DFT results

* AlInGa2O6 [P31]: PBEsol median optical excitation energy 9.112 eV, energy of mixing ΔE_mix (reference states: InGaO3 and AlGaO3, both in space group P61) 20.96 meV per atom
* PbGe2Si5 [Fmm2]: B3LYP median optical excitation energy 4.662 eV
* Sn11Si [C2]: SCAN0 median optical excitation energy 2.640 eV
* Yb6O6Se2S [P-31m]: HSE06 median optical excitation energy 8.675 eV, energy of mixing ΔE_mix (reference states: Yb2O2Se and Yb2O2S, both in space group P-3m1) 4.898 meV per atom
* CdAl4As2P2S [Pm]: HSE06 median optical excitation energy 5.622 eV
* AlGa7Ge4O20 [P2]: HSE06 median optical excitation energy 12.49 eV
* Sr2BaBN3 [P4/mmm]: MN15 median optical excitation energy 8.276 eV
* Li2ZnSiS4 [C2]: DD-RSH-CAM median optical excitation energy 8.643 eV
* hafnium zirconate [Pmn21]: r2SCANh median optical excitation energy 9.806 eV
* silver thioaluminate [P3m1]: LAK median optical excitation energy 6.557 eV
* lutetium orthoniobate [I41/amd]: HSE06 median optical excitation energy 10.39 eV
* B2AsP [P-4m2]: r2SCAN median optical excitation energy 6.189 eV, energy of mixing ΔE_mix (reference states: BP and BAs, both in space group F-43m) 15.96 meV per atom
* SrGe2O5 [P-1]: evGW0@r2SCAN median optical excitation energy 12.72 eV
* Fe2Ge8As3P5 [P1]: r2SCAN+rVV10 median optical excitation energy 3.516 eV
* CsKAs2F8 [C2]: B1WC median optical excitation energy 13.25 eV
* InAl4Sb5 [Imm2]: r2SCANh median optical excitation energy 4.316 eV
* SnGeSe2Te2 [P1]: PBEsol median optical excitation energy 2.973 eV
* Sc2NbVO8 [Amm2]: PBEsol median optical excitation energy 6.802 eV, energy of mixing ΔE_mix (reference states: ScVO4 and ScNbO4, both in space group Cmcm) 6.115 meV per atom
* Cu4Al2InBS8 [C2]: B3PW91 median optical excitation energy 7.585 eV
* wolframite-type scandium orthotantalate [P2/c]: PBEsol median optical excitation energy 7.295 eV
* CaH4O2Br2 [C2/m]: HSE06+BSE median optical excitation energy 7.592 eV
* ScBiGa4Al2N8 [Pm]: HSE12 median optical excitation energy 7.242 eV
* Zn4S3Te [Cm]: B1WC median optical excitation energy 6.519 eV
* Cu2Ag2TiTe4 [C2]: PBEsol median optical excitation energy 2.559 eV, energy of mixing ΔE_mix (reference states: Cu4TiTe4 and Ag4TiTe4, both in space group I-42m) 0.776 meV per atom, hole effective mass (harmonic mean over directions) 0.601 m₀
* potassium metatantalate [Pm-3m]: revTPSS median optical excitation energy 5.983 eV
* MgSnP2O8 [C2/m]: HSE06 median optical excitation energy 14.07 eV
* SrTeV2O8 [C2/m]: HSE06 median optical excitation energy 6.900 eV
* Cu2AlInS4 [C2]: HSE06 median optical excitation energy 7.047 eV
* magnesium orthogermanate [I41/amd]: mBJ median optical excitation energy 13.55 eV
* MgZnCdS2Se [Cc]: SCAN0 median optical excitation energy 8.163 eV
* strontium thioindate [I422]: HSE06 median optical excitation energy 7.029 eV
* SnSeTe [C2]: GW (G0W0@r2SCAN) median optical excitation energy 2.302 eV